First-principles data

We ran r²SCAN on La4Ni2Au5 (space group P2/m) and found that its D(E$_F$) is 0.71 per eV per atom. We ran r²SCAN on Fe$_2$WAl (space group Fm$\bar{3}$m) and found that its Fe–Al nearest-neighbor distance is 2.55 Å and its Fe–W nearest-neighbor distance is 2.55 Å.